When the neutral point defect V_Si in BaSrSi in F4̄3m, No. 216 (24-atom supercell) is calculated with B3PW91, the net spin moment of the cell is 2 μB and the largest spin moment on one atom is 0.021 μB.